Calculated properties

Crystal, Space group, Theory, Softest optical mode frequency at q = 0 (negative if unstable) [1/cm]
MgCd3S2Te2, No. 6, GGA-PBEsol, 27.87
CaZr2Pt2, No. 139, HISS, 109.3